{"compound": "Al2GaLa2Ge", "space_group": "P-6m2, No. 187", "method": "GGA-PBEsol", "density of states within about 0.2 eV of the Fermi level [states/eV per atom]": 0.446, "shear modulus (Hill average) [GPa]": 55.67, "Young's modulus (Hill average) [GPa]": 133.7, "elastic constant C11 [GPa]": 162.8, "elastic constant C12 [GPa]": 46.76, "elastic constant C13 [GPa]": 42.77}
{"compound": "PtAuAg2", "space_group": "P-6m2", "system": "(11-20) surface, 4.2 Å film", "method": "r²SCAN", "remark": "doubtful", "density of states within about 0.2 eV of the Fermi level [states/eV per atom]": 0.553}